First-principles data

compound & system & theory & remark & computed electronic band gap (counting any defect levels) [eV] \\
\hline
polar orthorhombic (Pca21) ZrO2 with Zn on 3.12% of the cation sites and compensating vacancies on 1.56% of the O sites & clamped to the polar phase's (111) plane at -2% biaxial strain, in its own lowest orientation, one quasi-random Zr31ZnO63 cell & r2SCAN meta-GGA & not checked against measurements & 3.94 \\